hexagonal Ti3Cu4Si2 (space group No. 189) by HSE06 => computed band-gap energy 0.00 eV